Simulation summary

## SiSe$_2$ [Ibam], neutral vacant selenium site, 36-atom cell, Si-rich growth conditions
PET-MAD-S 1.6+D3(BJ) (machine-learned potential) results
formation energy: 1.77 eV

## InGa$_2$Al$_3$N$_6$ [P3m1], neutral vacant aluminum site (site 3 of 3), relative to the pure elements, supercell of 36 atoms
GGA-PBEsol results
formation energy: 8.91 eV

## InGa5As5Sb [P3m1], neutral As-on-Ga antisite (site 5 of 5), 36-atom cell, from the pure elements
PET-OMat-S+D3(BJ) (machine-learned potential) results
formation energy: 1.76 eV

## Ga4Al2P3As3 [P3m1], neutral P-on-Al antisite (next to 4 P), 36-atom cell, from the pure elements
MACE-MPA-0 (machine-learned potential) results
formation energy: 2.46 eV

## ordered InAs$_{0.5}$P$_{0.5}$ [P-4m2], neutral arsenic-on-indium antisite defect, relative to the pure elements, supercell of 32 atoms
vdW-DF-cx results
remark: doubtful: it includes the strain energy of another functional's geometry
formation energy: 1.74 eV

## zinc-blende GaSb [F-43m], neutral lithium in an interstitial position, 32-atom cell, Sb-rich growth conditions
GGA-PBEsol results
remark: doubtful
formation energy: -0.12 eV

## ordered Ge$_{1.5}$Si$_{1.5}$N$_4$ [P-6], neutral vacant silicon site, relative to the pure elements, supercell of 28 atoms
PET-OMat-S (machine-learned potential) results
formation energy: 11.23 eV

## GaB$_2$As$_3$ [Cm], neutral vacant boron site, relative to the pure elements, supercell of 30 atoms
r²SCAN results
formation energy: 2.01 eV

## γ-GaSe, neutral lithium in an interstitial position, 28-atom cell, Ga-rich growth conditions
PET-OMat-S+D3(BJ) (machine-learned potential) results
formation energy: -1.09 eV

## ordered W$_{0.5}$Mo$_{0.5}$Se$_{0.5}$Te$_{1.5}$ [P3m1], neutral vacant tellurium site (site 1 of 3), relative to the pure elements, supercell of 24 atoms
PET-OMAD-S (machine-learned potential) results
remark: doubtful: it includes the strain energy of another functional's geometry
formation energy: 2.71 eV

## TaNb3C4 [Pm-3m], neutral Ta vacancy, 32-atom cell, from the pure elements
WC results
remark: doubtful: it includes the strain energy of another functional's geometry
formation energy: 5.21 eV

## BaPbZr$_2$O$_6$ [Pmm2], neutral vacant oxygen site (6-fold site), relative to the pure elements, supercell of 30 atoms
GGA-PBE results
formation energy: 6.31 eV